First-principles data

Crystal; Case; Theory; Remark; Harmonic wavenumber of the band's lowest mode [cm-1]; Harmonic wavenumber of the band's highest mode [cm-1]
α-quartz SiO2(10-10) with 7.6 vicinal silanols per nm²; band of the O-H stretch of hydrogen-bonded OH bonded to Si (5 modes per cell), supercell cross-section 1.3 nm²; r²SCAN+rVV10; such values missed their lab check in r2SCAN+rVV10; 3394; 3415